First-principles data

bare W(110), reaction MoCl5 → MoCl5* (between the inhibitors) at a full inhibitor layer of pinacolborane (bound by HBpin → BC6H12O2* + ½ H2; 2.7 per nm²), 1.48 nm² cell by optB88-vdW//r2SCAN+rVV10 (remark: not checked against measurements; the inhibitors move aside, over an unknown barrier; the top may be a constrained point on the way into the layer) => transition-state level, with the zero of energy at the separated reactants -0.77 eV
a-SiO<sub>2</sub> with an OH site density of 4.1 sites/nm², reaction Mo(MeCp)(CO)2(NO) → Mo(MeCp)(CO)(NO)* + CO (Mo(MeCp)(CO)2(NO) = dicarbonyl(methylcyclopentadienyl)(nitrosyl)molybdenum) at a full inhibitor layer of bis(dimethylamino)dimethylsilane (bound by SiMe2(NMe2)2 + H* → SiC4H12N* + C2H7N; 2.1 per nm²), 1.45 nm² surface unit cell by optB88-vdW//r2SCAN+rVV10 (remark: not checked against measurements; an unconfirmed saddle; one patch of a glass that a learned potential made; the slab has a lower form) => transition-state level, with the zero of energy at the separated reactants 1.25 eV, transition-state energy relative to the adsorbed state 2.26 eV, change in transition-state energy on inhibition, inhibited minus uninhibited, most favourable site on each surface 0.57 eV
clean TiN(100), reaction [C8H18O3P]* + Ru(tmm)(CO)3 → [C8H18O3P]Ru(tmm)(CO)2* + CO (Ru(tmm)(CO)3 = tricarbonyl(trimethylenemethane)ruthenium) at a full inhibitor layer of octylphosphonic acid (bound by OctPO3H2 → PC8H18O3* + ½ H2; 5.0 per nm²), 1.78 nm² surface unit cell by optB88-vdW//r2SCAN+rVV10 (remark: not checked against measurements; from a constrained structure, not a true saddle) => transition-state level, with the zero of energy at the separated reactants 3.95 eV, transition-state energy relative to the adsorbed state 4.49 eV
a-HfO<sub>2</sub> with an OH site density of 6.7 sites/nm², reaction Hf(NMe2)4 → HfC8H24N4(H)* (in which the surface's O-H bond parts, with what it took from the surface in brackets; Hf(NMe2)4 = tetrakis(dimethylamido)hafnium) at a full inhibitor layer of imidazole (bound by imidazole + OH* → C3H3N2* + H2O; 3.3 per nm²), 1.19 nm² surface unit cell by ωB97M-V//r2SCAN+rVV10 (remark: not checked against measurements; from a constrained structure, not a true saddle; one patch of a glass that a learned potential made; the true top may be higher) => transition-state level, with the zero of energy at the separated reactants -1.26 eV
clean Cu(111), reaction Ru(EtCp)2 → Ru(EtCp)* + EtCp* (Ru(EtCp)2 = bis(ethylcyclopentadienyl)ruthenium) at a full inhibitor layer of 1-hexene (bound by BuCHCH2 → C6H11* + ½ H2; 2.7 per nm²), less one molecule per cell,, 1.48 nm² surface unit cell by optB88-vdW//r2SCAN+rVV10 (remark: not checked against measurements; from a constrained structure, not a true saddle; the inhibitors move aside, over an unknown barrier) => transition-state level, with the zero of energy at the separated reactants 0.66 eV, transition-state energy relative to the adsorbed state 2.08 eV
bare Ru(10-10), reaction Ru(EtCp)2 → C14H17Ru* + H* (by C-H scission; Ru(EtCp)2 = bis(ethylcyclopentadienyl)ruthenium) at a full inhibitor layer of (dimethylamino)trimethylsilane (bound by SiMe3(NMe2) → SiC5H14N* + ½ H2; 2.2 per nm²), 0.92 nm² cell by rev-vdW-DF2//r2SCAN+rVV10 (remark: not checked against measurements; its electronic state is in doubt; r2SCAN+rVV10's magnetism here may be an artefact) => transition-state level, with the zero of energy at the separated reactants -0.10 eV, transition-state energy relative to the adsorbed state 0.87 eV, change in transition-state energy on inhibition, inhibited minus uninhibited, most favourable site on each surface 3.18 eV, ΔE<sub>r</sub> for forming the adsorbed products from the non-interacting reactants -0.77 eV
amorphous Al2O3 with 7.2 OH per nm², reaction O-H* + MoO2(acac)2 → O-MoO2(acac)* + Hacac (MoO2(acac)2 = bis(acetylacetonato)dioxomolybdenum) at a full inhibitor layer of acetic acid (bound by AcOH + OH* → C2H3O2* + H2O; 5.4 per nm²), less one molecule per cell,, 1.11 nm² cell by HSE06-D3(BJ)//r2SCAN+rVV10 (remark: not checked against measurements; one patch of a glass that a learned potential made; the inhibitors move aside, over an unknown barrier; the reference layer relaxed to a lower form; the slab has a lower form) => transition-state level, with the zero of energy at the separated reactants 1.35 eV, transition-state energy relative to the adsorbed state 2.56 eV, ΔE<sub>r</sub> for forming the adsorbed products from the non-interacting reactants 1.10 eV, net reaction energy with reactants and products at infinite separation -0.17 eV
hydroxylated monoclinic ZrO2(-111), with 4.5 bridging OH per nm², carrying the product of Mo(PhEt)2 → Mo(PhEt)* + PhEt, reaction Mo(PhEt)* + H2 → Mo(H2)* + PhEt (with the co-reactant's H-H bond parted), 1.33 nm² surface unit cell by rev-vdW-DF2//r2SCAN+rVV10 (remark: not checked against measurements; a lower path may exist; a spin crossing wasn't calculated; the precursor's own reaction is doubtful; the products lie above the transition state; the saddle covers only an earlier part of the step) => transition-state level, with the zero of energy at the separated reactants 0.06 eV